{"formula": "ringwoodite (Mg2SiO4)", "case": "Al on the Mg site", "xc": "r²SCAN with HSE06 band edges", "remark": "further charges may be stable", "emission width at 300 K (hole capture at charge 0) [eV]": 1.08}
{"formula": "monoclinic TaFeO4", "sg": "P2/c", "case": "(010) surface, terminated by 2 O over Fe", "xc": "r²SCAN+U", "surface energy [J/m2]": 0.93}
{"formula": "stibioclaudetite (SbAsO3)", "sg": "P21/c", "case": "Sn on Sb's site", "xc": "r²SCAN+rVV10 with HSE06 band edges", "unpaired electrons (charge +1)": 0.00, "unpaired electrons (charge 0)": 1, "unpaired electrons (charge -1)": 0.00}
{"formula": "rutile GeO2", "sg": "P42/mnm", "case": "Ga on the Ge site", "xc": "HSE06", "transition level above valence band (0/-1) [eV]": 0.23, "transition level below conduction band (0/-1) [eV]": 3.51}
{"formula": "SnS2O6F2", "sg": "P21/c", "case": "(100) surface, ending in O (out of SnO) over Sn (out of SnO) and O, from the bulk band edges", "xc": "r²SCAN+rVV10", "electron affinity [eV]": 2.19}
{"formula": "Ge", "case": "He_i migration, q=0", "xc": "HSE06", "migration barrier (in all three dimensions) [eV]": 0.60}
{"formula": "monoclinic ordered In0.125Ga0.875N", "sg": "Cm", "case": "Si on the Ga site, 4b site (0.25, 0.25, 0.5), in equilibrium with the compound's decomposition products", "xc": "r²SCAN with HSE06 band edges", "formation energy with Fermi level in mid gap [eV]": -0.43}
{"formula": "orthorhombic NiNd2BaO5", "sg": "Immm", "case": "(100) surface, terminated by NiNd2BaO5 over NiNd2BaO5", "xc": "r²SCAN+U", "outer atoms move out from slab middle (Nd) [Å]": -0.06, "outer atoms move out from slab middle (Ni) [Å]": -0.04, "outer atoms move out from slab middle (Ba) [Å]": -0.42}
{"formula": "monoclinic AgLa2P2O", "sg": "C2/m", "case": "C on the O site", "xc": "r²SCAN with HSE06 band edges", "remark": "further charges may be stable", "transition level above valence band (-1/-2) [eV]": 0.18, "transition level below conduction band (-1/-2) [eV]": 0.40}
{"formula": "GaN", "case": "defect pair of an interstitial H atom and Al on the Ga site", "xc": "HSE06", "binding energy (positive if they attract) (Fermi level at the valence band's top) [eV]": 0.02, "binding energy (positive if they attract) (Fermi level at mid-gap) [eV]": 0.02, "binding energy (positive if they attract) (Fermi level at the conduction band's bottom) [eV]": 0.15, "binding energy (positive if they attract) (between neutral defects) [eV]": 0.02}
{"formula": "stannite Cu2CdSnS4", "sg": "I-42m", "case": "Li on Cd's site, in the growth that favours it most", "xc": "r²SCAN with HSE06 band edges", "formation energy with Fermi level at valence band top (charge 0) [eV]": 0.78, "formation energy with Fermi level at valence band top (charge -1) [eV]": 0.84}
{"formula": "trigonal Se", "sg": "P3121", "case": "O on Se's site, in the growth that favours it most", "xc": "r²SCAN+rVV10 with HSE06 band edges", "formation energy with Fermi level at valence band top (charge 0) [eV]": 1.01, "formation energy with Fermi level at valence band top (charge -1) [eV]": 2.03, "formation energy with Fermi level at valence band top (charge -2) [eV]": 3.30}